DFT results

Formula, Space group, Method, Volume per atom [Å^3/atom]
TlTe4, I4/mmm, r2SCAN+rVV10, 35.5